formula; case; theory; remark; mean effective coordination number of Be; mean bond length of Be [Å]; mean Bader charge of Be [e]; shortest distance from Be to O vacancy [Å]; mean change in the bond vectors far from the dopants [Å]
unsupported (001) nanosheet comprising 6 cationic layers of orthorhombic Pca21-HfO2; polar axis [001], (1×2) surface cell of 52 Å² with 2 × (OH⁻ adsorbed on the P+ surface, H⁺ on the P− surface) and 1 Be_Hf + 1 V_O, dopants at the slab center; r2SCAN+rVV10; "not checked against measurements; the doped film is only metastable"; 3.0; 1.554; 1.73; 3.06; 0.10